First-principles data

We ran DFT (r2SCAN) on LaNi₂Ge₂ (101) [I4/mmm] (outermost layer a half layer of La, subsurface Ni) and found that its vertical relaxation of surface lanthanum (negative towards the centre of the slab) is -0.27 Å.

When Si vacancy in Ba2SiSe4 [P21/m] is calculated with r²SCAN+rVV10 with HSE06 band edges, the 0–0 transition energy for electron capture starting from charge state 0 is 1.76 eV, the relaxation energy for electron capture in charge state 0 is 1.08 eV, the mean phonon energy of the q → q − 1 electron-capture transition with q = 0 is 19 meV, the configuration-coordinate crossing-point barrier for electron capture by the 0 charge state is 0.11 eV, the peak emission energy Eem for electron capture at charge 0 (if radiative) is 0.68 eV and the photoluminescence linewidth at 300 K for recombination of a conduction-band electron with the defect in charge state 0 is 0.57 eV.

We ran r²SCAN+rVV10 on a randomly mixed alloy of Sn₀.₅La₀.₅Te [Fm3̄m] (remark: The cell didn't keep the structure that is given, since its atoms moved up to 2.1 Å from their sites and it was strained by 4%, so its values are those of a distorted form) and found that its formation energy from the elements is -1.04 eV per atom.

We ran hybrid DFT (HSE06) on NaErCl₄ (110) [P2/c] (outermost layer Cl, subsurface Cl, from the bulk band edges) (remark: 4f levels left out) and found that its conduction band minimum below the vacuum level is 2.95 eV.